Simulation summary

When an O atom (bonded to 2 In, 1 Ga and 1 Zn; to 2 In and 1 Ga without the defect; 3.92 Å from the defect) at interstitial H (charge -1; as a hydroxyl; nearest metals Zn at 2.3 Å, Zn at 2.6 Å, Zn at 2.6 Å, In at 2.7 Å and Zn at 2.9 Å) in a-InGaZnO₄ (cooling rate 3 K/ps) is calculated with HSE06 on r2SCAN geometries (remark: such values missed their lab check; a learned potential made the glass; metals trap two of the electrons, and in HSE06 such forms are almost never as stable as charge +1; includes a lasting rearrangement of the glass), the ¹⁷O quadrupole coupling C_Q (eQV_zz/h) is 3.00 MHz.